Simulation summary

clean W(110) surface, MoCl5 adsorbed on a full inhibitor layer of isopropanol (bound by iPrOH → C3H7O* + ½ H2; 4.0 per nm²), less one molecule per cell,, 1.48 nm² cell; optB88-vdW//r2SCAN+rVV10 (remark: not checked against measurements; its electronic state is in doubt); molecular adsorption energy (negative if bound): -4.55 eV
clean Ru(0001) surface, reaction HexSH → C6H13S* + H* (by S-H scission; HexSH = hexanethiol), 1.01 nm² cell; rev-vdW-DF2//r2SCAN+rVV10 (remark: not checked against measurements); energy change of reaction from isolated reactants to adsorbed products: -3.32 eV
hydroxylated m-HfO<sub>2</sub>(-111) with terminal and bridging OH coverages of 2.3 and 2.3 nm⁻², C atom (bonded to 3 H and S) of intact adsorbed MeSO3H, coverage 0.76 per nm²; r2SCAN on r2SCAN+rVV10 geometries (remark: at best metastable, as a reacted form is lower); initial-state Bader charge of C (no core hole): -0.12 e; atoms-in-molecules (AIM) charge on C with the core vacancy present and its charge counted: -1.21 e; change in adsorbate Bader electron population from the ground state to the core-hole state (overestimates electron transfer): 0.12
dimerized Si(100) (2×1) with a monolayer of H, one on each dimer atom, reacted SO2 (inserted into a surface Si-Si bond), coverage 0.85 per nm²; r2SCAN on r2SCAN+rVV10 geometries (remark: other products may be lower); vacuum level with the adsorbate relative to that of the adsorbate-free surface: 0.67 eV
amorphous InGaZnO<sub>4</sub> with 6.9 OH groups/nm², C atom (in CH3O; bonded to 3 H and O) of reacted MeOH (split into CH3O (on Ga) and H (on O)), coverage 0.86 per nm²; HSE06 ΔSCF on r2SCAN+rVV10 geometries (remark: not checked against measurements; one small patch, and a learned potential made the glass; the surface is metastable, as it has a lower form; other products may be lower); C 1s CLS (reference: C bonded to 3 H and O in gas-phase MeOH): -1.45 eV
cubic aluminium arsenide, substitutional Sb on the As site, in the growth that favours it most, with chemical potentials relative to the elements of 0 eV for Sb and -0.71 eV for As; r2SCAN with HSE06 band edges (remark: the defect may not keep this charge in a larger cell; not checked against measurements); defect formation energy at the valence band maximum (q = +2): 0.74 eV; defect formation energy at the valence band maximum (q = +1): 0.36 eV
aqueous half-reaction [Fe(C2H9N2)(OH)(H2O)4]³⁺ + e⁻ ⇌ [Fe(C2H8N2)(H2O)4]²⁺ + H2O, ligand, in any protonation state: ethylenediamine; PBE0-D3(BJ)/SMD//B3LYP-D4 with 12 explicit outer waters (remark: the method's mean absolute error on like measurements is 0.19 V); E° vs SHE: 0.85 V
perovskite-type LaScO<sub>3</sub>, (001) film at +3% biaxial strain, space group P21/m, pseudocubic axes a ≤ b; r2SCAN+rVV10 (remark: this method missed its lab check; r2SCAN+rVV10 missed a lab check of how strain shifts anatase's soft mode); soft-mode frequency ω<sub>s</sub> in the a direction: 121 cm⁻¹; b-axis soft-mode frequency: 96 cm⁻¹; soft-mode frequency along the c axis: 156 cm⁻¹; proportion of the ionic dielectric response along a arising from the soft phonon: 0.55; fractional soft-mode contribution to ε<sub>ion</sub> along b: 0.11; soft-mode share of the c-axis lattice permittivity: 0.48
gas-phase reaction CrOF<sub>3</sub>⁻ → CrF<sub>3</sub> + O⁻; ωB97M-V//ωB97X-D3(BJ) (remark: not checked against measurements; unsure, as CCSD(T) disagrees; the double hybrid and the other functionals disagree); D(0 K): 6.01 eV
gaseous Ga(SiH3)3; PBE0-D3(BJ); Ga-Si bond distance, center to ligand: 2.407 Å; q<sub>IAO</sub> of the central Ga: 0.15 e; atoms-in-molecules (AIM) charge of the central Ga atom: 0.32 e
gas-phase reaction Te(SiMe3)2 → Te(SiMe3) + SiMe3; a collision-limit estimate on PBE0-D3(BJ) (remark: not checked against measurements; spin-orbit coupling is treated only roughly); log10 of the upper limit to the high-pressure-limit rate constant (s⁻¹) at 200 °C: -11.8; log10 of the upper limit to the high-pressure-limit rate constant (s⁻¹) at 300 °C: -6.4; log10 of the upper limit to the high-pressure-limit rate constant (s⁻¹) at 400 °C: -2.5
(Zn, Si) co-doped layered hexagonal Al<sub>0.75</sub>Sc<sub>0.25</sub>N with 8.33% Zn and 8.33% Si on the cation sites, layers held flat, stress-free, one quasi-random Al28Sc12Si4Zn4N48 cell; r²SCAN (remark: not checked against measurements); ΔE relative to wurtzite: 163.6 meV per formula unit
cassiterite (tin(IV) oxide), substitutional As on the Sn site, charge +1, no free-carrier scattering, 1e20 defects/cm³, averaged over directions; PBEsol (partly with r2SCAN force constants) + T-matrix and Boltzmann transport (remark: the same calculation in r2SCAN missed its lab check on dopants that give free carriers; the defect's scattering is probably a little low); reduction in lattice thermal conductivity at 300 K: 14 %; additional thermal resistivity at 300 K: 4.3 m K/kW
gas-phase dissociation SnCl3(OEt)⁻ → SnCl3⁻ + OEt; ωB97M-V//ωB97X-D3(BJ) (remark: not checked against measurements; a structure keeps a stray imaginary mode); D(0 K): 1.15 eV
SiBrCH3 adsorbed on Si-terminated hexagonal MoSi2(10-11); optB88-vdW//rev-vdW-DF2 (remark: the same calculation in rev-vdW-DF2 missed its lab check; some starts fell apart, so it may be short-lived); formation energy w.r.t. CH<sub>4</sub>(g) + SiH<sub>4</sub>(g) + HBr(g) + H<sub>2</sub>(g): -1.63 eV
aqueous cleavage of the Si-O bond of Si(OSi(OH)3)2F-OSi(OH)3 (a cluster model of SiO2) by H3PO4, 3 further explicit waters, etchant at 1 mol/L, associative path; ωB97M-V/SMD//B3LYP-D4 (remark: this method missed its lab check); effective activation Gibbs energy at 25 °C (maximum rise above the lowest preceding minimum, reactants included): 72.8 kJ/mol; log10 k (Eyring, per bond, k in s⁻¹, 25 °C, 1 M etchant): 0.0; common logarithm of the per-bond second-order rate constant k<sub>2</sub> in L mol⁻¹ s⁻¹ (Eyring theory, 25 °C, infinite dilution): 0.0
pentatitanium trisilicide in P6<sub>3</sub>/mcm, Si on the Ti site, site of multiplicity 4 and symmetry 3.2; RPBE + dilute-defect thermodynamics (remark: not checked against measurements); apparent activation energy of defect formation at 300 °C in the perfectly stoichiometric compound: 3.27 eV; Arrhenius formation energy at 300 °C in Si-rich material (0.2 at.% excess Si): 0.93 eV; Arrhenius formation energy at 300 °C in Ti-rich material (0.2 at.% excess Ti): 4.74 eV
supported Ru_4 cluster on bare IrO<sub>2</sub>(110), unreacted with the surface; r2SCAN+rVV10 (remark: this method missed its lab check; the thin slab distorts); energy of the heaped or upright form less the flat-lying form: 1.44 eV
Si–O bond-breaking step in the wet etching of SiO<sub>2</sub> (modeled by the Si(OSiH<sub>3</sub>)<sub>2</sub>F-OSiH<sub>3</sub> cluster) by aqueous HO<sub>2</sub>⁻ with retention of the etchant's O–O bond, 3 further explicit waters, etchant at 1 mol/L, associative path; r2SCAN-D4/SMD//B3LYP-D4 (remark: this method missed its lab check; the change with temperature is unreliable); log10 k (Eyring, per bond, k in s⁻¹, 80 °C, 1 M etchant): 3.4
reaction MoH<sub>2</sub>F<sub>3</sub>(g) + e⁻ → MoH<sub>2</sub>F<sub>2</sub>(g) + F⁻(g); CCSD(T)//ωB97X-D3(BJ) (remark: not checked against measurements; a ground state's spin is unsure); thermochemical reaction threshold ΔE(0 K): 1.04 eV
the gas-phase dissociation Sb(NH2)⁺ → Sb⁺ + NH2; ωB97M-V//ωB97X-D3(BJ) (remark: not checked against measurements; an atom's spin-orbit lowering may be too small); D(0 K): 3.66 eV
the gas-phase ion-pair formation e⁻ + RuI2(CO) → RuI(CO)⁺ + I⁻ + e⁻; PBE0-D3(BJ)//ωB97X-D3(BJ) (remark: not checked against measurements); thermochemical reaction threshold ΔE(0 K): 7.65 eV
gaseous Sn(vinyl)3, name: trivinyltin; r2SCAN-D4//ωB97X-D3(BJ) (remark: not checked against measurements); vertical ionization energy: 7.12 eV; adiabatic ionization energy: 6.27 eV; vertical electron affinity (VEA): 1.27 eV; adiabatic electron affinity: 1.90 eV; vertical detachment energy of the anion: 2.40 eV
V_O with added H near the a-HfO<sub>2</sub>/a-InGaZnO<sub>4</sub> interface, 1.9 Å into the amorphous HfO2 from interface 1; HISS (remark: one site in one model; shallow levels aren't counted; the passivant doesn't stay bonded at the defect; includes a wider rearrangement of the stack); q for E<sub>VBM</sub> ≤ E<sub>F</sub> ≤ E<sub>CBM</sub> in a-InGaZnO<sub>4</sub>: 3 e
SiCl<sub>3</sub>/PtSi(011), Si-terminated, axes b < a < c; RPBE//rev-vdW-DF2 (remark: the same calculation in rev-vdW-DF2 missed its lab check); formation energy relative to HCl(g), SiH<sub>4</sub>(g) and H<sub>2</sub>(g): -2.57 eV
the gas-phase dissociation triaz → (CH3)2CHNNN + iPr, parent molecule: the neutral radical of the 1,3-diisopropyltriazenido ligand; PBE0-D3(BJ)//ωB97X-D3(BJ) (remark: not checked against measurements); bond strength (BDE, 0 K): 0.67 eV
4H-SiC (0001) surface with the remaining sites H-covered, reaction N2(g) → N2* (addition to dangling bonds; one N atom bonds to each site) at two neighbouring top atoms (bare Si and bare Si), 0.98 nm² cell; transition-state theory on rev-vdW-DF2//r2SCAN+rVV10 (remark: r2SCAN+rVV10 missed its lab check on barriers; a spin crossing wasn't calculated; its electronic state is in doubt); log10 r (r in s⁻¹ per free site), from the gas phase at 1 Torr and 1100 °C: 4.1; log10 r (r in s⁻¹ per free site), from the gas phase at 1 Torr and 1350 °C: 4.1; log10 r (r in s⁻¹ per free site), from the gas phase at 1 Torr and 1600 °C: 4.2
gas-phase ion-pair formation e⁻ + Hf(NMe2)2(OMe) → Hf(NMe2)(OMe)⁺ + NMe2⁻ + e⁻; ωB97M-V//ωB97X-D3(BJ) (remark: not checked against measurements); thermochemical reaction threshold ΔE(0 K): 9.18 eV
the reaction IrCl(CO)* → Ir(CO)* + Cl* on Si-terminated IrSi(011) (axes b < a < c); rev-vdW-DF2; Ir-Cl bond length in the transition state (breaking bond): 2.67 Å; absolute value of the transition-state imaginary frequency, frozen slab: 100 cm⁻¹; net Bader charge of the adsorbate at the transition state: -0.85 e; zero-point vibrational energy correction to the forward reaction barrier: -0.01 eV
a-SiO<sub>2</sub> with 4.1 Si-CH<sub>3</sub> groups/nm², etch step (*O)3Si(CH3) + HF(g) + H2O(g) → (*O)2SiF(CH3) + *OH + H2O(g) (HF breaking the Si-O back bond, with H2O as the proton's relay), at the Si that starts bonded to O at 1.61, O at 1.64, O at 1.66 and C at 1.84 Å, whose 1.66 Å bond breaks, 1.45 nm² cell; RPBE//r2SCAN+rVV10 (remark: r2SCAN+rVV10 missed its lab check on barriers; may include the release of crowding strain; one patch of a glass that a learned potential made; one site of one small amorphous model); E<sub>act</sub> (adsorbed reactants → TS): 1.27 eV; energy of the transition state with respect to the infinitely separated reactants: 0.84 eV; energy barrier for the back reaction from the adsorbed product complex: 2.80 eV
gas-phase DEA pathway from SiH<sub>3</sub>(NCO) to the fragment anion NCO⁻ and its neutral counterpart SiH<sub>3</sub>; r2SCAN-D4//ωB97X-D3(BJ) (remark: not checked against measurements); thermochemical reaction threshold ΔE(0 K): 1.39 eV
In in place of one Si atom 3.1 Å below the Ni-terminated δ-Ni2Si(100) surface, axes b < a < c; r2SCAN+rVV10 on rescaled rev-vdW-DF2 geometries (remark: the same calculation in rev-vdW-DF2 missed its lab check on pure metals); segregation energy relative to the equivalent site 3.5 Å below the surface (negative if this site is favored): 0.07 eV